DFT results

anatase (TiO<sub>2</sub>), (110)-oriented surface, thickness t = 9.3 Å; GGA-PBE; γ<sub>surf</sub> 1.1 J/m^2 [experimental value: TiO2 (anatase, I41/amd): mean surface energy 0.7 J/m²]
K1 Nd1 Te2 [R-3m], (11-20)-oriented surface, thickness t = 4.6 Å; r²SCAN+D4 (remark: doubtful: it includes the strain energy of another functional's geometry); γ<sub>surf</sub> 0.5 J/m^2
fcc Ag, (111)-oriented surface, thickness t = 12.0 Å; AM05 (remark: doubtful: it includes the strain energy of another functional's geometry); γ<sub>surf</sub> 0.9 J/m^2 [experimental value: Ag (Fm-3m): mean surface energy 1.12 J/m² (solid at melting point)]
rock salt YSb [Fm-3m], (001)-oriented surface, thickness t = 12.2 Å; GGA-PBE (remark: doubtful: it includes the strain energy of another functional's geometry); γ<sub>surf</sub> 0.5 J/m^2